First-principles data

## PdCoZr2Si2 (space group C2/m)
PET-OMat-S (machine-learned potential) results
bulk modulus B0: 162 GPa

## Ru4Ni5Pt (space group Amm2)
r2SCAN meta-GGA results
average volume per atom: 12.2 Å³ per atom

## Cd2BeMgTe4 (space group P3m1)
PET-MAD-S 1.6 (machine-learned potential) results
remark: without LO-TO splitting
highest phonon wavenumber at q = 0 (without LO–TO splitting): 462 cm⁻¹

## Ga2NSb (space group P3m1), external pressure of 5 GPa
HSEsol results
calculated band-gap energy: 0.00 eV

## PF4 (space group P1)
r²SCAN+D3(BJ) results
average volume per atom: 14.2 Å³ per atom

## PdCo2PtSn2 (space group P3m1)
DFT-LDA results
remark: doubtful
ΔHf: -0.16 eV per atom

## Al5NbTi6 (space group P2/m)
r2SCAN meta-GGA results
Nb-site bond length averaged over the 12 nearest neighbours: 2.859 Å

## orthorhombic GeS (space group Pnma), +3.6% shear strain between [010] and [001]
rev-vdW-DF2 results
remark: doubtful
optical constant k at λ = 589 nm: 1.059

## FeV4Te4 (space group I4/m)
PET-OMat-S (machine-learned potential) results
remark: without LO-TO splitting
highest phonon wavenumber at q = 0 (without LO–TO splitting): 281 cm⁻¹

## Cu3Co (space group Pm-3m)
MN15-L results
density of states N(E) averaged over approximately EF ± 0.2 eV: 0.642 states/eV per atom
mean Fermi velocity ⟨vF⟩: 3.831 10⁵ m/s
spin polarization P close to the Fermi level: -60.28 %
max. atomic spin moment ms: 2.121 Bohr magnetons

## Ga2Ba3Ge2 (space group Immm)
r2SCAN meta-GGA results
elastic-constant Debye temperature TD: 223.2 K

## Be2BaNa2F8 (space group R-3m), in the unit cell of Na2SrBe2F8
PBE0 results
calculated band-gap energy: 10.09 eV

## FeAcLiH6 (space group P3m1), -1% axial strain in the [0001] direction
HSE06+BSE results
binding energy of the lowest zero-momentum exciton: 0.653 eV

## Ca2Al2Te5 (space group P-3m1)
rev-vdW-DF2 results
elastic modulus C13: 14.42 GPa
elastic modulus C33: 43.11 GPa
elastic modulus C44: 11.05 GPa
Voigt-Reuss-Hill Poisson ratio ν_VRH: 0.284

## AuAg2Sn3 (space group P63/mmc)
r2SCAN meta-GGA results
density of states N(E) averaged over approximately EF ± 0.4 eV: 0.341 states/eV per atom

## Ta3W2CN4 (space group P3m1), on the lattice of Ta3Zr2CN4
DFT (PBEsol) results
density of states N(E) averaged over approximately EF ± 0.2 eV: 0.230 states/eV per atom
Hill-averaged shear modulus GH: 191.5 GPa
VRH-averaged elastic modulus E: 463.2 GPa
elastic modulus C11: 515.3 GPa
elastic modulus C12: 126.8 GPa
elastic modulus C13: 110.4 GPa